Calculated properties

| compound | symmetry | system | functional | remark | result | lab value |
|---|---|---|---|---|---|---|
| 4H-ZnS | - | started as P63mc (form 2) | GGA-PBEsol | - | density 4.220 g/cm³; mean distance to the nearest neighbour 2.317 Å; lattice constant a 3.781 Å; lattice constant c 12.38 Å; shortest distance from Zn to another atom 2.316 Å | a = 3.82, c = 12.48 Å (4H); ZnS (phase not stated): density 4.08 g/cm³ (CVD material) |
| TiNbAl2 | Pmmm | - | GGA-PBEsol | - | density 5.039 g/cm³; mean distance to the nearest neighbour 2.790 Å; lattice constant a 2.817 Å; lattice constant b 4.064 Å; lattice constant c 5.607 Å; mean distance from the Nb site to its 12 nearest neighbours 2.836 Å | - |
| BaSrHf2O6 | P4/mmm | - | GGA-PBEsol | - | density 8.019 g/cm³; mean distance to the nearest neighbour 2.224 Å; lattice constant a 4.125 Å; lattice constant c 8.249 Å; mean distance from the Hf site to its 6 nearest neighbours 2.063 Å | - |
| MgCu3O4 | I4mm | - | rev-vdW-DF2 | - | density 4.782 g/cm³; mean distance to the nearest neighbour 1.949 Å; lattice constant a 5.455 Å; lattice constant c 6.512 Å; mean distance from the Cu site to its 4 nearest neighbours 1.943 Å | - |
| CO2 | C2/c | - | GGA-PBEsol | - | density 3.158 g/cm³; mean distance to the nearest neighbour 1.373 Å; lattice constant a 7.159 Å; lattice constant b 3.890 Å; lattice constant c 7.263 Å; β of the conventional cell 113.8 ° | CO2 (cubic, Pa-3): density 1.56 g/cm³ (194 K) |
| As | Pm-3m | - | GGA-PBEsol | - | density 6.376 g/cm³; mean distance to the nearest neighbour 2.692 Å; lattice constant a 2.692 Å; mean distance from the As site to its 6 nearest neighbours 2.692 Å | As (α, R-3m): density 5.727 g/cm³ (293 K) |
| WRuN | I-4m2 | - | r2SCAN meta-GGA | - | density 14.07 g/cm³; mean distance to the nearest neighbour 2.069 Å; lattice constant a 4.153 Å; lattice constant c 8.184 Å; mean distance from the W site to its 3 nearest neighbours 2.070 Å | - |
| Mg3CdZn2Te6 | P3m1 | - | GGA-PBE | - | density 4.522 g/cm³; mean distance to the nearest neighbour 2.752 Å; lattice constant a 4.534 Å; lattice constant c 22.31 Å; mean distance from the Te site to its 4 nearest neighbours 2.782 Å | - |
| MoCo2 | Fd-3m | +2.4% biaxial strain in the (001) plane | GGA-PBEsol | - | density 9.851 g/cm³; mean distance to the nearest neighbour 2.441 Å; shortest distance from Co to its first shell of neighbours 2.320 Å; longest distance from Co to its first shell of neighbours 2.369 Å; strain normal to the (001) plane -1.896 % | - |
| AlBNP | P3m1 | - | PBE+D3(BJ) | - | density 2.574 g/cm³; mean distance to the nearest neighbour 1.891 Å; lattice constant a 3.048 Å; lattice constant c 13.27 Å; mean distance from the Al site to its first shell of neighbours 2.080 Å | - |
| spinel CuFeCr4S8 | - | - | GGA-PBE | not the ground state | density 3.983 g/cm³; mean distance to the nearest neighbour 2.310 Å; lattice constant a 9.911 Å; mean distance from the Fe site to its 4 nearest neighbours 2.284 Å | a = 9.901 Å (spinel, powder, ordered tetrahedral cations) |
| Pb2ZrSnO6 | Fm-3m | - | GGA-PBE | - | density 8.343 g/cm³; mean distance to the nearest neighbour 2.243 Å; lattice constant a 8.308 Å; mean distance from the Sn site to its 6 nearest neighbours 2.067 Å | - |